Simulation summary

3C-silicon carbide in F-43m, cubic, substitutional Sc on the C site, charge state +3, off-site Sc (interstitial–vacancy-like), free-carrier scattering neglected, defect concentration 1×10²⁰ cm⁻³ by r²SCAN + T-matrix and Boltzmann transport (remark: this method missed its lab check on dopants that give free carriers; rough, as an atom is too loosely held to be harmonic) → phonon thermal conductivity at 300 K with the defect's mass mismatch but unchanged force constants 316 W/(m·K)
initially bare NiAl(110), after adsorbing 8.7 S per nm², 0.92 nm² cell by r²SCAN+rVV10 (remark: a rebuilt layer, which a real surface needn't reach) → average Bader atomic charge before the modification, for lifted surface Al bonded to 3 of the added S 1.51 e, mean Bader charge of lifted surface Al bonded to 3 S from the added atoms, after modification 2.26 e, mean bond length before surface treatment for the retained back bonds to nickel of a lifted surface aluminum atom binding 3 added S 2.482 Å, mean d(Al–Ni) of intact back bonds after modification (lifted surface Al bearing 3 added S) 2.603 Å
chd adsorbed on Ru(0001) precovered with 1.9 (EtCp) per nm², 1.59 nm² cell, chd: 1,3-cyclohexadiene by RPBE//rev-vdW-DF2 (remark: the same calculation in rev-vdW-DF2 missed its lab check on clean surfaces; the clean surface's cell may differ in width) → adsorption energy difference from the bare surface (positive if weaker) 0.58 eV
EtCp adsorbed on Ir(211) by rev-vdW-DF2 (remark: this method missed its lab check) → formation energy ΔE_f with respect to gaseous CH4 and H2 4.07 eV
F impurity in the bcc-Mo Σ3(110) twist GB, one segregated atom for every 0.84 nm² of boundary by DFT-PBEsol (remark: only its sign in r2SCAN was checked against measurements) → solute-induced change in the work of separation per solute atom in the Rice-Wang model, lowest-energy site on either fracture surface (negative = embrittling) -4.55 eV
amorphous Al2O3 with 7.2 OH per nm², Cl atom (in ClF; bonded to F, and to O of the surface; accepting an H bond from O) of reacted ClF3 (split into ClFO (with O from the slab, with no bond to the surface) and 2 × F (on Al)), coverage 0.90 per nm² by r²SCAN+rVV10 (remark: one small patch, and a learned potential made the glass; the surface is metastable, as it has a lower form; other products may be lower) → Cl–F bond length 1.69 Å, interatomic distance of the Cl-O bond (adsorbate to substrate) 1.52 Å, d(H···A) of the H-bond accepted from O 2.32 Å, vertical distance above the highest heavy atom of the adsorbate-free surface 0.1 Å
(110) surface of tetragonal (P42/nmc) HfO2, indexed on the primitive cell, with water at a chemical potential of -1.5 eV from a free molecule's energy at 0 K, lowest termination found by r²SCAN+rVV10 (remark: not checked against measurements) → water coverage 7.7 H2O per nm²
Ta at the Σ11 (113)[1-10] symmetric tilt grain boundary in fcc Cu, substituting for Cu, 1.18 solute atoms per nm² by DFT (r2SCAN) → shortest tantalum-copper distance 2.59 Å, net Bader charge of the Ta solute atom 1.20 e, normal expansion relative to the clean grain boundary 0.08 Å
(-111)-oriented β-ZrF4 surface, reaction Zr* + 4 F* + Sn(acac)2(g) → Zr vacancy + ZrF3(acac)(g) + SnF(acac)(g) at a top Zr atom (originally bonded to 6 F), simulation cell with a 1.80 nm² cross-section parallel to the surface by RPBE//r²SCAN+rVV10 (remark: r2SCAN+rVV10 missed its lab check on which materials etch) → total reaction energy per atom removed 0.06 eV
C adsorbed on free-standing monolayer 1T-PtSe2 by hybrid DFT (HSE06) (remark: the same atoms are lower as another defect; such sites, shapes and spins missed their lab check) → net magnetic moment from spin at q = -1 1 Bohr magnetons, C–Se bond length to the nearest neighbor (q = -1) 1.85 Å, vertical height of C above the outermost atomic layer of the monolayer, charge state -1 0.36 Å, atomic charge of C by Bader partitioning, total charge -1 -0.68 e
C dangling bond (three Si back bonds) near the interface of SiO2 with the polar faces of 4H-SiC, d = 0.9 Å into 4H-SiC, interface 2: SiO2/C-face 4H-SiC(000-1) by hybrid DFT (HSE06) (remark: one site in one model; this method failed its lab check) → ε(0/-1) − E_VBM, 4H-SiC 1.86 eV
polar Pca2₁ phase of Hf0.5Zr0.5O2 with 6.25 cat.% Ti, coherent with the (111) plane of the polar phase at 0% biaxial strain, in its own most stable orientation, one SQS supercell (Hf15Zr15Ti2O64) by DFT (r2SCAN) (remark: not checked against measurements) → energy relative to the polar o-phase (Pca2_1) film 0.0 meV per formula unit